Simulation summary

Mn6FeInO2 [Fm-3m, cubic] / r2SCAN / elastic constant C44: 66.20 GPa / largest spin moment on one atom: 3.731 μB / Poisson's ratio (Hill average): 0.193 / longitudinal speed of sound in a polycrystal: 4.538 km/s / transverse speed of sound in a polycrystal: 2.798 km/s / elastic Debye temperature: 383.4 K
CrTi5ZrN7 [R3m, rhombohedral] / PET-OMat-S (machine-learned potential) / elastic constant C44: 166.8 GPa / Poisson's ratio (Hill average): 0.258 / longitudinal speed of sound in a polycrystal: 8.867 km/s / transverse speed of sound in a polycrystal: 5.062 km/s / elastic Debye temperature: 781.5 K